Computed values

compound	system	theory	remark	result
a-ZrO₂ on a-Al₂O₃	Zr atom (bonded to 6 O at 2.04 to 2.16 Å; 2.4 Å from the defect's centre; 2.8 Å into the amorphous ZrO2 from the interface) at an O vacancy (charge +2; 1.9 Å into the amorphous ZrO2 from the interface) in a stack	HSE06 ΔSCF	atoms' shifts narrowly missed their lab check; one small model of the interface; includes a wider rearrangement of the stack; atoms move off their sites; the defect has rebonded away from its first site	ΔE_B(Zr 3d) referenced to the average line position inside the a-ZrO₂ layer without the defect 0.59 eV
o-phase Hf₀.₅Zr₀.₅O₂(100) on an amorphous SiO₂ layer	Zr atom (bonded to 6 O at 2.02 to 2.33 Å; 2.3 Å from the defect's centre; 1.5 Å into the orthorhombic Hf0.5Zr0.5O2 from the interface) at an O vacancy (charge 0; 0.4 Å into the orthorhombic Hf0.5Zr0.5O2 from the interface) in a stack	PBEsol ΔSCF on HSE06 geometries	atoms' shifts narrowly missed their lab check; one small model of the interface; the alloy is an ordered stand-in	Zr 3d CLS referenced to the mean line inside the orthorhombic Hf₀.₅Zr₀.₅O₂ without the defect 0.08 eV; ground-state part of the Zr 3d core-level binding-energy shift vs. the average line in pristine orthorhombic Hf₀.₅Zr₀.₅O₂ 0.20 eV; final-state contribution to the Zr 3d core-level shift relative to the average line inside defect-free orthorhombic Hf₀.₅Zr₀.₅O₂ -0.12 eV